DFT results

Calculations on Tl3SbS4 [P-1] with r2SCAN+rVV10 yield an effective hole mass 23° away from the [101] direction of 0.59 mₑ, an effective hole mass 16° away from the [10−1] direction of 0.95 mₑ and a hole effective mass mh* at 6° from [010] of 3.8 mₑ.
With r2SCAN+rVV10, we obtain for ordered CdGeAs1.5P0.5 [C2] an enthalpy of formation of -0.14 eV atom⁻¹.
With r2SCAN meta-GGA, we obtain for ScAm3O6 [R-3] a 2p orbital population per O atom (occupied states) of 4.8 and an occupied O 2p band centre relative to the VBM of -4.12 eV.
With r2SCAN meta-GGA, we obtain for the 121Sb Mössbauer spectrum of Cr3NiSb4 [P-3m1] a mean isomer shift δ with respect to InSb of 0.68 mm/s.
Calculations on K3Mn2I8 [R-3m] with r2SCAN+U+rVV10 yield an enthalpy of formation of -1.06 eV atom⁻¹.
Calculations on Ba2CeGaS5 [Cmc2_1] with r2SCAN+rVV10 yield a 5p orbital population per Ba atom (occupied states) of 6.0, an occupied Ba 5p band centre relative to the VBM of -13.35 eV, a 5d orbital population per Ce atom (occupied states) of 1.8, a 4f orbital population per Ce atom (occupied states) of 1.2, an occupied Ce 4f band centre relative to the VBM of -0.34 eV and a 4s orbital population per Ga atom (occupied states) of 1.0.
Calculations on LaCuO3 [P21/c] with r2SCAN + SOC yield a spin splitting of the valence band of 0.00 meV, a valence-band spin-splitting coefficient α of 0.00 eV Å, a conduction-band spin splitting of 0.00 meV and a spin-splitting coefficient α for conduction electrons of 0.00 eV Å.
Calculations on C18H14N2O5 [Cmc21] with r2SCAN+rVV10 yield an enthalpy of formation of -0.22 eV atom⁻¹.